Computed values

Calculations on FeGa (Pnma) with r2SCAN meta-GGA yield a shear modulus μ of 34 GPa and a Young's modulus of 94 GPa.

Calculations on GeSi11C12 (P31m) with r2SCAN meta-GGA yield a shear modulus μ of 199 GPa and a Young's modulus of 460 GPa.

With r2SCAN meta-GGA, we obtain for Hf₃Au₄Sn₄ (Pmn2₁) a shear modulus μ of 37 GPa and a Young's modulus of 99 GPa.

With r2SCAN+rVV10, we obtain for KHC₂O (P1) a shear modulus μ of 22 GPa and a Young's modulus of 56 GPa.

Calculations on CsTa₄Te₆ (P1̄) with r2SCAN+rVV10 yield a shear modulus μ of 17 GPa and a Young's modulus of 42 GPa.

Calculations on Bi₂Mg₅NiO₉ (Aem2) with r2SCAN+U yield a shear modulus μ of 64 GPa and a Young's modulus of 160 GPa.

Calculations on Ta₄AuC₂ (P6₃/mmc) with DFT (PBEsol) yield a shear modulus μ of 110 GPa and a Young's modulus of 289 GPa.

With r2SCAN meta-GGA, we obtain for ThHf₂O₆ (P3̄1m) a shear modulus μ of 74 GPa and a Young's modulus of 194 GPa.

Calculations on CuMnS₂ (Pna2₁) with r2SCAN meta-GGA yield a shear modulus μ of 18 GPa and a Young's modulus of 50 GPa.

Calculations on Ba₂NiO₄ (I4/mmm) with r2SCAN meta-GGA yield a shear modulus μ of 48 GPa and a Young's modulus of 123 GPa.

With r2SCAN meta-GGA, we obtain for Co₃Ir₄Al (P4/mmm) a shear modulus μ of 120 GPa and a Young's modulus of 310 GPa.

With r2SCAN meta-GGA, we obtain for full-Heusler Co₂TaSi a shear modulus μ of 91 GPa and a Young's modulus of 242 GPa.